According to EAM (force field), tetragonal Ni3CuAl4 (space group P4/mmm, No. 123) (+3% [001] uniaxial strain, lateral dimensions fixed) has an energy relative to the unstrained cell of 0.977 meV/atom and a uniaxial stress, positive in tension of 0.656 GPa.